Stillinger-Weber (force field) run on HgZnSTe in #160 finished: minimum optical phonon frequency ω_min at the Γ point (imaginary modes negative) = 66.00 1/cm
GFN1-xTB (tight binding) run on hcp ruthenium metal in #194, at 6 GPa finished: minimum optical phonon frequency ω_min at the Γ point (imaginary modes negative) = 167.4 1/cm
PET-OMAD-S (machine-learned potential) run on ZrTa5C6 in #10 finished: minimum optical phonon frequency ω_min at the Γ point (imaginary modes negative) = 94.42 1/cm
PBE+D3(BJ) run on ordered Ge0.5Sn0.5Se2, isolated sheet finished: minimum optical phonon frequency ω_min at the Γ point (imaginary modes negative) = 68.02 1/cm
PBE+D3(BJ) run on Tl2Ga2Se3Te in #156 finished: minimum optical phonon frequency ω_min at the Γ point (imaginary modes negative) = 19.47 1/cm
PBE run on CsCu3S2 in P-3m1, -4.5% uniaxial strain along [1-100], other dimensions held finished: minimum optical phonon frequency ω_min at the Γ point (imaginary modes negative) = 54.35 1/cm, average high-frequency dielectric constant = 5.051, directionally averaged long-wavelength refractive index = 2.248
PET-OMAD-S (machine-learned potential) run on Zr3CN in #160 finished: minimum optical phonon frequency ω_min at the Γ point (imaginary modes negative) = 121.5 1/cm
PBE run on hexagonal LaCl3 in P63/m finished: minimum optical phonon frequency ω_min at the Γ point (imaginary modes negative) = 76.43 1/cm, average high-frequency dielectric constant = 3.737, directionally averaged long-wavelength refractive index = 1.933, optical anisotropy Δn (n_e − n_o) = 0.093; vs experimental value: electronic permittivity 3.71 (hexagonal, single crystal, in the basal plane, IR reststrahlen reflection fit), refractive index 1.9 (hexagonal)